DFT results

[r²SCAN + SOC + Boltzmann transport with a constant mean free path] Pt2CuIn (P4/mmm), r2SCAN structure (remark: the same calculation in r2SCAN missed its lab check): low-field ordinary Hall constant at 295 K for a field applied along the a direction (positive if hole-like) = 1.38 ×10⁻¹⁰ m³/C, ordinary part of the weak-field Hall coefficient at 295 K for H//c (RH < 0 if electron-like) = 7.91 ×10⁻¹⁰ m³/C, ordinary RH at 295 K (low-field limit, directional average, negative if electron-like) = 3.56 ×10⁻¹⁰ m³/C
[detailed balance with unit sticking on RPBE//rev-vdW-DF2] CO adsorbed on Si-terminated PtSi(011) (axes b < a < c) (remark: the same calculation in rev-vdW-DF2 missed its lab check on binding energies): log10(k_des/s⁻¹) at 200 °C = 12.4, log10(k_des/s⁻¹) at 300 °C = 12.8, log10(k_des/s⁻¹) at 400 °C = 13.2
[r²SCAN+rVV10//rev-vdW-DF2] CHCHCHCH* + O* → CHCHCHC* + OH* step on the (110) surface of Mo (remark: the same calculation in rev-vdW-DF2 missed its lab check): activation barrier with respect to the separately adsorbed reactants = 1.32 eV
[HSE06 on r²SCAN geometries] a-InGaZnO₄ at a low density of 4.75 g/cm³, O atom (bonded to 1 In and 2 Zn; 3.63 Å from the defect) at an O vacancy holding two H (charge +2; as one H on metal and a hydroxyl; the missing O was bonded to 1 In, 1 Ga and 1 Zn; nearest metals Ga at 1.8 Å, In at 2.1 Å, Zn at 2.6 Å, Ga at 3.1 Å and Zn at 3.8 Å) (remark: such values missed their lab check; a learned potential made the glass): nuclear quadrupole coupling constant C_Q of ¹⁷O = 4.84 MHz
[LAK on r²SCAN geometries] non-crystalline In–Ga–Zn oxide with [In]:[Ga]:[Zn] = 1:2:1, O atom (bonded to 3 In and 1 Zn; 3.90 Å from the defect) at interstitial H (charge -1; as a hydroxyl; nearest metals In at 2.5 Å, In at 2.6 Å, In at 2.6 Å, Ga at 2.9 Å and In at 3.0 Å) (remark: such values missed their lab check; a learned potential made the glass; it may ionize in a larger cell; metals trap two of the electrons, and in HSE06 such forms are almost never as stable as charge +1; includes a lasting rearrangement of the glass): nuclear quadrupole coupling constant C_Q of ¹⁷O = -1.51 MHz
[DD-PBE0] hole-induced peroxide defect in amorphous In₂O₃ (self-trapped holes, net charge +2), within a few Å of a VBM O site, initial bonds: O–In 2.09 Å, O–In 2.15 Å, O–In 2.25 Å (remark: a learned potential made the glass; not checked against measurements, and a related check on crystals missed; a single hole may be bound too weakly; one site in one model; includes a lasting rearrangement of the glass): correlation energy U = -0.66 eV
[ωB97M-V//ωB97X-D3(BJ)] removal of one bromine atom from an isolated MoBr₅ molecule to leave MoBr₄ (remark: not checked against measurements): BDE at 0 K = 0.96 eV
[r²SCAN on r²SCAN+rVV10 geometries] Si₀.₅Ge₀.₅(100) with every Si–Ge dimer saturated by OH (on Si) and H (on Ge), adjacent dimers in a row oppositely oriented, C atom (in CO2; bonded to 2 O, and to Ge of the surface) of reacted CO2 (inserted into a surface Ge-Si bond), adsorption density 0.82 nm⁻² (remark: one random arrangement of the alloy; other products may be lower): Bader effective charge of carbon in the ground state = 1.32 e
[PBE0-D3(BJ)] the gas-phase reaction SiCl3(Me-amd) → SiCl3 + Me-amd, Me-amd: N,N'-dimethylacetamidinato: minimum Si-N distance to the leaving ligand in the reactant = 1.795 Å, longest Si-N contact to the leaving ligand before dissociation, in the reactant = 1.955 Å, total bond order to the leaving ligand (Wiberg-Mayer analysis) = 1.09, Σq_Bader over the atoms of the leaving ligand, reactant state = -0.72 e, electronic dissociation energy to unrelaxed fragments = 510 kJ mol⁻¹
[RPBE//rev-vdW-DF2] decomposition of surface-bound CN into carbon and N adatoms on Co(0001) (remark: not checked against measurements): reaction energy for separately adsorbed reactants and products = 0.56 eV
[optB88-vdW//r²SCAN+rVV10] amorphous HfO₂ surface bearing 6.7 OH groups per nm², (cyclopentadienyl)tris(dimethylamido)hafnium adsorbed on a full inhibitor layer of aniline (bound by aniline + OH* → C6H6N* + H2O; 4.2 per nm²), 1.19 nm² supercell (remark: not checked against measurements; one patch of a glass that a learned potential made): adsorption energy of the intact molecule, negative when bound = -0.96 eV
[r²SCAN+rVV10] InCp adsorbed on hydroxylated β-Ga2O3(010), with 5.8 terminal OH and 5.8 bridging OH per nm², molecularly adsorbed at 0.73 per nm² (remark: not checked against measurements): adsorption energy (negative if bound) = -0.79 eV